Calculated properties

LaCoOs3B4 (P-1) by r2SCAN → total magnetic moment per atom 0.00 μ_B/atom
Ni3Pb2S2 (I213) by r2SCAN (remark: the magnetic order is undecided) → total magnetic moment per atom 0.03 μ_B/atom